DFT results

Formula & Symmetry & Case & Theory & Remark & Result \\
\hline
NbPS & Immm, No. 71 & neutral S antisite on the P site, 30-site supercell & DFT (PBE) & doubtful & density of states within about 0.4 eV of the Fermi level 0.536 states/eV per atom \\
WMoN$_{2}$ & P3m1, No. 156 & Nb replacing W (site 2 of 2), 1 in every 8 substituted & DFT-LDA & - & density of states within about 0.4 eV of the Fermi level 0.408 states/eV per atom \\
Mo$_{3}$NbS$_{4}$Se$_{4}$ & P3m1, No. 156 & Br replacing Se (site 1 of 4), 1 in every 12 substituted & PBE+D3(BJ) & - & density of states within about 0.4 eV of the Fermi level 0.308 states/eV per atom \\
Mo$_{3}$CrN$_{4}$ & P-3m1, No. 164 & - & DFT (PBEsol) & doubtful & density of states within about 0.4 eV of the Fermi level 0.526 states/eV per atom \\
L21 CuAuZn$_{2}$ & - & - & DFT (PBE) & - & density of states within about 0.4 eV of the Fermi level 0.247 states/eV per atom; Drude plasma energy (mean over directions) 9.054 eV; resistivity times mean free path, ρλ (mean over directions) 8.207 10⁻¹⁶ Ω m² \\
rock-salt SnP & - & neutral P antisite on the Sn site, 32-site supercell & revPBE & - & density of states within about 0.4 eV of the Fermi level 0.334 states/eV per atom \\
W2B & I4/mcm & Fe substituting for W, under -2% of biaxial strain in the (001) plane, 1 in 16 & DFT (PBE) & - & density of states within about 0.4 eV of the Fermi level 0.540 states/eV per atom; spin polarisation near the Fermi level -8.06 %; net spin moment of the cell 1.322 μB; largest spin moment on one atom 1.352 μB \\
ThNiIn & P-62m, No. 189 & - & DFT (PBEsol) & - & density of states within about 0.4 eV of the Fermi level 0.634 states/eV per atom \\
HfZr$_{7}$N$_{8}$ & C2/m, No. 12 & Nb replacing Zr (site 2 of 4), 1 in every 14 substituted & DFT (PBE) & - & density of states within about 0.4 eV of the Fermi level 0.345 states/eV per atom \\
B20 NiSi & - & As replacing Si, 1 in every 16 substituted & r2SCAN meta-GGA & doubtful: the average over energy may be far from the value at the Fermi level itself, and can even change the other way & density of states within about 0.4 eV of the Fermi level 0.351 states/eV per atom \\
Hf$_{2}$CO & R-3m, No. 166 & - & DFT (PBE) & - & density of states within about 0.4 eV of the Fermi level 0.268 states/eV per atom \\
hexagonal diamond Sn & P63/mmc & As substituting for Sn, 1 in 36 & DFT (PBEsol) & - & density of states within about 0.4 eV of the Fermi level 0.212 states/eV per atom \\